| compound | functional | remark | 200 °C forward rate constant, log10(k/s⁻¹) | 300 °C forward rate constant, log10(k/s⁻¹) | 400 °C forward rate constant, log10(k/s⁻¹) | log10 k_b (s⁻¹ per site, unit coverages) at 300 °C |
|---|---|---|---|---|---|---|
| surface dissociation step Hf(NH)Br* + * → HfNBr* + H* on Hf/N-terminated HfN(100) | harmonic transition-state theory on r2SCAN+rVV10//rev-vdW-DF2 | the same calculation in rev-vdW-DF2 missed its lab check on barriers; the program warned about an electronic state; the barrier may be too low, as DFT didn't follow the whole path | 1.9 | 3.8 | 5.1 | 5.3 |